crystal, space group, case, method, energy relative to the unstrained cell [meV/atom], "uniaxial stress, positive in tension [GPa]"
GeSb₂SeTe₃, "R3m, rhombohedral", -2.25% uniaxial strain parallel to [112̄0], optB88-vdW, 2.636, -1.202
YW₆P₄Cl₄, "P1̄, triclinic", "-2.4% uniaxial deformation along [010], cell otherwise fixed", PET-MAD-S 1.6 (machine-learned potential), 6.541, -4.772